{"compound": "RbAgCdBr4", "space_group": "No. 11", "method": "r2SCAN+rVV10 shifted to the HSE06 gap", "refractive index n along [010] at λ = 589 nm": 1.89, "refractive index at 3° from [001] at a wavelength of 589 nm": 1.90, "refractive index at 589 nm nearly normal to the bc plane": 1.94}
{"compound": "C10H8F3LiN4O", "space_group": "P-1", "method": "r2SCAN+rVV10 shifted to the HSE06 gap", "refractive index at 29° from [001] at a wavelength of 589 nm": 1.49, "589 nm refractive index along an indicatrix axis inclined at 39° to b": 1.78, "refractive index for 589 nm light polarised at an angle of 45° to the a-axis": 1.82}
{"compound": "R-manganese(IV) oxide", "method": "r2SCAN+U shifted to the HSE06 gap", "real part of the refractive index for E ∥ a at 589 nm": 2.83, "refractive index n along [010] at λ = 589 nm": 2.86, "c-axis refractive index at 589 nm": 2.54, "expt.": "MnO2 (phase not stated): refractive index = 2.25 (at 589 nm), refractive index = 2.4"}
{"compound": "Ca(H2SO4)2(HSO4)2", "space_group": "No. 2", "method": "r2SCAN+rVV10 shifted to the HSE06 gap", "refractive index at 49° from [001] at a wavelength of 589 nm": 1.50, "589 nm refractive index along an indicatrix axis inclined at 8° to b": 1.55, "refractive index for 589 nm light polarised at an angle of 36° to the a-axis": 1.57}
{"compound": "strontium metavanadate", "space_group": "No. 162", "method": "r2SCAN shifted to the HSE06 gap", "RI at 589 nm (polarization ⊥ c)": 2.62, "c-axis refractive index at 589 nm": 2.32}
{"compound": "C9H13N5O5", "space_group": "No. 4", "method": "r2SCAN+rVV10 shifted to the HSE06 gap", "refractive index n along [010] at λ = 589 nm": 1.56, "refractive index for 589 nm light polarised at an angle of 46° to the a-axis": 1.73, "refractive index at 24° from [001] at a wavelength of 589 nm": 1.99}
{"compound": "LiRuTeO6", "space_group": "No. 102", "method": "r2SCAN shifted to the HSE06 gap", "RI at 589 nm (polarization ⊥ c)": 2.79, "c-axis refractive index at 589 nm": 2.80}
{"compound": "Na4CrV3O8", "space_group": "No. 12", "method": "r2SCAN+U shifted to the HSE06 gap", "refractive index at 43° from [001] at a wavelength of 589 nm": 1.86, "refractive index for 589 nm light polarised at an angle of 10° to the a-axis": 2.03, "refractive index n along [010] at λ = 589 nm": 2.24}